{"formula": "Ag2 Mg1 Sn1 Te4", "sg": "#82", "case": "cadmium-for-silver substitution (site 2 of 2), 1 in every 8 substituted", "xc": "DFT (r2SCAN)", "calculated widest gap near the Fermi level [eV]": 0.478, "calculated gap between filled and empty levels [eV]": 0.000}
{"formula": "HfTaSi", "sg": "I4/mmm", "case": "(001) surface, 14.5 Å film", "xc": "DFT (PBEsol)", "density of states within about 0.2 eV of the Fermi level [states/eV per atom]": 0.560}